First-principles data

- rock-salt PbTe in Fm-3m, temperature: 600, bands: hse06, doping: 20: Boltzmann transport with scattering in proportion to the density of states (r²SCAN's bands fitted to HSE06's, with spin-orbit coupling) thermopower at 600 K for electron doping of 10²⁰ cm⁻³ in the DOS scattering model -9 uV/K, thermopower at p = 10²⁰ cm⁻³ and T = 600 K with a scattering rate proportional to the density of states 26 uV/K